DFT results

RuPtInSb (Cm, #8), +1.2% (001) biaxial strain
functional: r²SCAN
maximum first-shell In–neighbour separation r_max: 2.786 angstrom
out-of-plane strain ε⊥ for the (001) orientation: -0.861 %

InGaAl4As6 (C222), +2.4% biaxial strain in the (001) plane
functional: r²SCAN
maximum first-shell In–neighbour separation r_max: 2.628 angstrom
out-of-plane strain ε⊥ for the (001) orientation: -2.353 %